Computed values

## Ti₄FeCo₅ (#123)
r2SCAN with spin–orbit coupling results
magnetocrystalline anisotropy constant: -0.43 MJ/m³
magnetic anisotropy energy (MAE): -0.057 meV per magnetic atom

## CsCrH₃ (#194)
r2SCAN with spin–orbit coupling results
magnetocrystalline anisotropy constant: 0.47 MJ/m³
magnetic anisotropy energy (MAE): 0.27 meV per magnetic atom

## Pt₂NiAl (#139)
r2SCAN with spin–orbit coupling results
magnetocrystalline anisotropy constant: 1.24 MJ/m³
magnetic anisotropy energy (MAE): 0.42 meV per magnetic atom
μ₀H_K: 15 T
magnetic hardness parameter: 6.02
theoretical limit of the magnetic energy product (BH)_max: 9 kJ/m³

## MnFe₄IrSi₂ (#115)
r2SCAN with spin–orbit coupling results
magnetocrystalline anisotropy constant: 2.97 MJ/m³
magnetic anisotropy energy (MAE): 0.35 meV per magnetic atom
μ₀H_K: 5.0 T
magnetic hardness parameter: 1.29
theoretical limit of the magnetic energy product (BH)_max: 446 kJ/m³

## V₄FeNi₅ (#123)
r2SCAN with spin–orbit coupling results
magnetocrystalline anisotropy constant: -0.13 MJ/m³
magnetic anisotropy energy (MAE): -0.032 meV per magnetic atom

## SnVF4 (Cmmm)
r2SCAN with spin–orbit coupling results
magnetocrystalline anisotropy constant: 0.049 MJ/m³
magnetic anisotropy energy (MAE): 0.029 meV per magnetic atom

## V₄Cr₃Al (#123)
r2SCAN with spin–orbit coupling results
magnetocrystalline anisotropy constant: 0.15 MJ/m³
magnetic anisotropy energy (MAE): 0.014 meV per magnetic atom

## Mn₂Pd₆B (#123)
r2SCAN with spin–orbit coupling results
magnetocrystalline anisotropy constant: 0.0031 MJ/m³
magnetic anisotropy energy (MAE): 0.0013 meV per magnetic atom

## MnIr₂Te₆ (#12)
r2SCAN with spin–orbit coupling results
magnetocrystalline anisotropy constant: 0.31 MJ/m³
magnetic anisotropy energy (MAE): 0.43 meV per magnetic atom

## RhPt₂Cu (#123)
r2SCAN with spin–orbit coupling results
magnetocrystalline anisotropy constant: -0.010 MJ/m³
magnetic anisotropy energy (MAE): -0.0035 meV per magnetic atom

## MnZn₄ (#12)
r2SCAN with spin–orbit coupling results
magnetocrystalline anisotropy constant: 0.056 MJ/m³
magnetic anisotropy energy (MAE): 0.025 meV per magnetic atom

## Ta₆VMn₅ (#65)
r2SCAN with spin–orbit coupling results
magnetocrystalline anisotropy constant: 0.038 MJ/m³
magnetic anisotropy energy (MAE): 0.041 meV per magnetic atom

## CaFe₂SnO₆ (#146)
r2SCAN with spin–orbit coupling results
magnetocrystalline anisotropy constant: -0.038 MJ/m³
magnetic anisotropy energy (MAE): -0.014 meV per magnetic atom

## FeNi₆Sb (#187)
r2SCAN with spin–orbit coupling results
magnetocrystalline anisotropy constant: 0.044 MJ/m³
magnetic anisotropy energy (MAE): 0.0064 meV per magnetic atom

## V₆CoGe (#200)
r2SCAN with spin–orbit coupling results
magnetocrystalline anisotropy constant: 0.27 MJ/m³
magnetic anisotropy energy (MAE): 0.17 meV per magnetic atom

## CrN (Pmmn)
r2SCAN with spin–orbit coupling results
magnetocrystalline anisotropy constant: 0.48 MJ/m³
magnetic anisotropy energy (MAE): 0.068 meV per magnetic atom

## Ti₅VFe₄ (#123)
r2SCAN with spin–orbit coupling results
magnetocrystalline anisotropy constant: 0.028 MJ/m³
magnetic anisotropy energy (MAE): 0.023 meV per magnetic atom

## ScZr₂Co₂ (#127)
r2SCAN with spin–orbit coupling results
magnetocrystalline anisotropy constant: -0.34 MJ/m³
magnetic anisotropy energy (MAE): -0.095 meV per magnetic atom

## SrLaFeO₄ (#107)
r2SCAN with spin–orbit coupling results
magnetocrystalline anisotropy constant: 0.14 MJ/m³
magnetic anisotropy energy (MAE): 0.080 meV per magnetic atom

## V₂NiAl (#123)
r2SCAN with spin–orbit coupling results
magnetocrystalline anisotropy constant: 0.072 MJ/m³
magnetic anisotropy energy (MAE): 0.012 meV per magnetic atom

## IrPd₈Pt₂ (#12)
r2SCAN with spin–orbit coupling results
magnetocrystalline anisotropy constant: 6.33 MJ/m³
magnetic anisotropy energy (MAE): 6.5 meV per magnetic atom
μ₀H_K: 52 T
magnetic hardness parameter: 9.29
theoretical limit of the magnetic energy product (BH)_max: 18 kJ/m³

## Mg₃CoRh₂Sn₃ (#189)
r2SCAN with spin–orbit coupling results
magnetocrystalline anisotropy constant: 0.32 MJ/m³
magnetic anisotropy energy (MAE): 0.31 meV per magnetic atom

## FeCo₁₄Ga (#65)
r2SCAN with spin–orbit coupling results
magnetocrystalline anisotropy constant: 0.087 MJ/m³
magnetic anisotropy energy (MAE): 0.0065 meV per magnetic atom
μ₀H_K: 0.12 T
theoretical limit of the magnetic energy product (BH)_max: 164 kJ/m³

## ScMnFeSi₂ (#119)
r2SCAN with spin–orbit coupling results
magnetocrystalline anisotropy constant: 0.96 MJ/m³
magnetic anisotropy energy (MAE): 0.22 meV per magnetic atom
μ₀H_K: 3.6 T
magnetic hardness parameter: 1.61
theoretical limit of the magnetic energy product (BH)_max: 92 kJ/m³

## KGdSe₂ (#166)
r2SCAN with spin–orbit coupling results
magnetocrystalline anisotropy constant: 0.20 MJ/m³
magnetic anisotropy energy (MAE): 0.15 meV per magnetic atom

## CoIr₆Pt (#12)
r2SCAN with spin–orbit coupling results
magnetocrystalline anisotropy constant: 1.39 MJ/m³
magnetic anisotropy energy (MAE): 0.97 meV per magnetic atom
μ₀H_K: 13 T
magnetic hardness parameter: 5.06

## C₁₆H₂₀Gd₂O₂₀S₂ (#2)
r2SCAN with spin–orbit coupling results
magnetocrystalline anisotropy constant: 0.048 MJ/m³
magnetic anisotropy energy (MAE): 0.088 meV per magnetic atom

## K4EuP2S8 (Ibam)
r2SCAN with spin–orbit coupling results
magnetocrystalline anisotropy constant: 0.017 MJ/m³
magnetic anisotropy energy (MAE): 0.041 meV per magnetic atom

## CaCoBN (#129)
r2SCAN with spin–orbit coupling results
magnetocrystalline anisotropy constant: 0.80 MJ/m³
magnetic anisotropy energy (MAE): 0.24 meV per magnetic atom

## La2Co3Ni (R-3m)
r2SCAN with spin–orbit coupling results
magnetocrystalline anisotropy constant: 0.73 MJ/m³
magnetic anisotropy energy (MAE): 0.15 meV per magnetic atom

## Hf₂CoPt (#63)
r2SCAN with spin–orbit coupling results
magnetocrystalline anisotropy constant: 0.12 MJ/m³
magnetic anisotropy energy (MAE): 0.054 meV per magnetic atom

## YMnSi (#62)
r2SCAN with spin–orbit coupling results
magnetocrystalline anisotropy constant: 0.070 MJ/m³
magnetic anisotropy energy (MAE): 0.025 meV per magnetic atom